{"compound": "CdHgZnTe3(11-20) surface", "space_group": "P3m1, no. 156", "system": "4.5-Å-thick slab", "method": "PBE+D3(BJ)", "ionization potential [eV]": 5.2}
{"compound": "NaCrSe2(11-20) surface", "space_group": "R-3m, no. 166", "system": "7.6-Å-thick slab", "method": "PBE", "electron affinity [eV]": 4.1}
{"compound": "Ag5CuSn2", "space_group": "Pmm2", "method": "PBE", "density of states within about 0.4 eV of the Fermi level [states/eV per atom]": 0.257}
{"compound": "CuAl3", "space_group": "P4/mmm", "method": "PBE", "mean Fermi velocity [10⁵ m/s]": 11.13}
{"compound": "monoclinic NaOH", "space_group": "P21/m", "system": "neutral H vacancy, 24-atom cell", "method": "HSE06", "computed gap between filled and empty levels [eV]": 2.759, "net spin moment of the cell [μB]": 1, "largest spin moment on one atom [μB]": 0.730}
{"compound": "Bi2Sb2SeSTe4", "system": "sheet", "method": "PBE", "hole mass (harmonic mean over directions) [m_e]": 0.468, "energy of mixing from BiSbSeTe2 and BiSbSTe2 as such sheets [meV/atom]": 2.032}
{"compound": "ReMoO6", "system": "two-dimensional crystal", "method": "AM05", "remark": "doubtful", "density of states within about 0.4 eV of the Fermi level [states/eV per atom]": 0.212}
{"compound": "LaPd2Sb2", "space_group": "P4/nmm, no. 129", "system": "germanium atom occupying an antimony lattice site (5-fold site), with 12.5% germanium", "method": "r2SCAN", "lattice constant a [Å]": 4.659, "lattice constant c [Å]": 10.41, "mean distance from the doped site to its 5 nearest neighbours [Å]": 2.492, "change in volume per atom [%]": -1.673}
{"compound": "chalcopyrite MgGeAs2(110) surface", "system": "8.4-Å-thick slab", "method": "HSE06", "computed smallest direct gap [eV]": 1.554}
{"compound": "W2MoSi6", "space_group": "C222, no. 21", "method": "r2SCAN+D3(BJ)", "volume [Å³ per atom]": 13}
{"compound": "ordered Sn0.5Ge0.5S", "space_group": "P2_1/m, no. 11", "method": "HSE06@PBE", "computed band gap [eV]": 1.3}
{"compound": "rutile SnO2", "space_group": "P42/mnm", "system": "(001) surface, 4.8 Å film", "method": "PBEsol", "electron affinity [eV]": 5.7, "observed": "SnO2 (P42/mnm): electron affinity = 4.8 eV"}
{"compound": "fluorite-type NiSi2", "system": "arsenic atom occupying a silicon lattice site, 1/16 substitution", "method": "PBEsol", "remark": "doubtful: it includes the strain energy of another functional's geometry", "substitution energy [eV]": 0.9}
{"compound": "TiNbO4", "space_group": "P-42_1m, no. 113", "method": "MACE-MPA-0 (machine-learned potential)", "bulk modulus [GPa]": 195}
{"compound": "SrCdSnH2(11-20) surface", "space_group": "P3m1, no. 156", "system": "9.5-Å-thick slab", "method": "PBEsol", "computed band gap [eV]": 0.5}
{"compound": "Fe3Co2Ni", "space_group": "P4/mmm, no. 123", "method": "EAM (force field)", "elastic constant C44 [GPa]": 120.2}
{"compound": "Mo2CSi(100) surface", "space_group": "Pmn2_1, no. 31", "system": "4.5-Å-thick slab", "method": "r2SCAN", "density of states within about 0.2 eV of the Fermi level [states/eV per atom]": 0.557}
{"compound": "VN(11-20) surface", "space_group": "P6_3mc, no. 186", "system": "7.4-Å-thick slab", "method": "PBEsol", "work function [eV]": 4.1, "observed": "VN (Fm-3m): work function = 3.56 eV"}
{"compound": "In3PAsBi", "space_group": "C2, no. 5", "method": "PBEsol", "computed band gap [eV]": 0.0}
{"compound": "ordered Si1.25Ge1.75N4", "space_group": "P1, no. 1", "system": "neutral nitrogen-site vacancy (site 15 of 16), cell size N_atoms = 28", "method": "PBE", "mean outward shift of the defect site's first shell of neighbours [Å]": -0.102, "largest shift of a host atom [Å]": 0.238}
{"compound": "Hf2TaC3", "space_group": "Immm, no. 71", "system": "neutral carbon-site vacancy (site 2 of 2), cell size N_atoms = 30", "method": "r2SCAN", "density of states within about 0.4 eV of the Fermi level [states/eV per atom]": 0.208}
{"compound": "HfTaTe4", "space_group": "P2/m, no. 10", "system": "two-dimensional crystal, 1L", "method": "PBE+rVV10L", "work function [eV]": 4.4}
{"compound": "ordered Ba0.1Sr0.1Ca0.8(110) surface", "space_group": "P4/m, no. 83", "system": "6.2-Å-thick slab", "method": "LDA", "work function [eV]": 1.6}
{"compound": "HfTiCSi", "space_group": "Pmc2_1, no. 26", "system": "sulfur atom occupying a carbon lattice site, 1/8 substitution", "method": "PBE", "lattice constant a [Å]": 3.413, "lattice constant b [Å]": 4.805, "lattice constant c [Å]": 6.635, "mean distance from the doped site to its 2 nearest neighbours [Å]": 2.403, "change in volume per atom [%]": 2.667}